Ru2Ge3 in I4/mmm was studied in r2SCAN meta-GGA, where its E_form equals 0.00 eV atom⁻¹.
Within DFT (PBE), ScInAl2N4 in No. 99 (remark: doubtful: it includes the strain energy of another functional's geometry) is found to have an E_form of -0.86 eV atom⁻¹.